First-principles data

We ran DFT (LDA) on the (010) surface of Ca2MgS3 in Immm (13.8 Å film) and found that its ionization energy is 5.20 eV.
We ran DFT-PBEsol on a (100)-oriented film of Nb2In5 (about 10 Å thick, with Al for the outermost In) and found that its mean distance to the nearest neighbour is 2.834 Å, its height between the outermost atoms is 8.689 Å and its distance from a replaced site to the nearest atom of the rest of the film is 2.704 Å.
We ran hybrid DFT (HSE06) on AlGaSbAs in Cmmm and found that its calculated band gap is 0.84 eV.
We ran r²SCAN+D4 on CsCl-type BeCu(110) (9.4 Å film) and found that its density of states within about 0.2 eV of the Fermi level is 0.252 states/eV per atom.
We ran hybrid DFT (HSE06) on CaLa2Ni2 in Cmmm and found that its density of states within about 0.2 eV of the Fermi level is 0.713 states/eV per atom.
When an isolated sheet of HfSnPtS6 in P312 (2 layers) is calculated with optB88-vdW, the ionization energy is 6.57 eV.
When ordered MgSe0.75S0.25 in P-43m is calculated with DFT-PBEsol, the bulk modulus is 50 GPa.
When a neutral Ca interstitial in CaThI6 in R-3 (32-atom cell) is calculated with DD-r²SCANH, the calculated widest gap near the Fermi level is 3.158 eV, the net spin moment of the cell is 2 μB and the largest spin moment on one atom is 0.291 μB.